Computed values

Formula  Case  Theory  Remark  Result
an adlayer of AlCl on Al/Sc-terminated Al3Sc(111)  1.16 nm² cell  rev-vdW-DF2  -  work function for an areal density of 10.3 adsorbates per nm² 5.29 eV; q$_{Bader}$ per adsorbate (average, 10.3 nm⁻²) -0.18 e
substrate-free ZrO$_2$ film 6 cation layers thick, cut parallel to the (001) plane of the antipolar Pbca crystal  planes indexed using lattice constants 10.1, 5.3, 5.1 Å, after adsorption of 5 H$_2$O on each face of the 53 Å² cell  r2SCAN+rVV10  this method missed its lab check  specific surface energy (mean of both faces, relative to the crystal and free H2O at 0 K) -0.38 J/m²; adsorption energy per H$_2$O relative to the bare film (negative if favorable) -1.587 eV